| Compound | Case | Functional | ⁶⁹Ga quadrupolar coupling constant CQ [MHz] | net unpaired spin inside the atomic Voronoi polyhedron [electrons] |
|---|---|---|---|---|
| alpha-GaN | Co in an interstitial position (Co_i), charge +2, spin 3/2, about C3v symmetry, nucleus: Ga with 4 N at 1.93 to 2.00 Å, 4.03 Å from the atom with the most spin, mean of 3 alike | DD-PBE0 on HSE06 geometries | 20.3 | 0.014 |